Calculations on Nb₂CP MAX phase (relaxed using the r2SCAN functional) with r²SCAN + Boltzmann transport with a constant mean free path (remark: not checked against measurements) yield a transverse orbital magnetoresistance Δρ/ρ (averaged over three axes, with field times mean free path at 100 T nm) of 1.2 %, a transverse orbital magnetoresistance Δρ/ρ (averaged over three axes, with field times mean free path at 1000 T nm) of 31 %, a longitudinal orbital magnetoresistance Δρ/ρ (averaged over three axes, with field times mean free path at 100 T nm) of 0.43 % and a longitudinal orbital magnetoresistance Δρ/ρ (averaged over three axes, with field times mean free path at 1000 T nm) of 12 %.